Simulation summary

crystal, symmetry, theory, average volume per atom [Å3/atom]
rubidium cobalt oxide (RbCo3O6), C2/m, r2SCAN, 13.5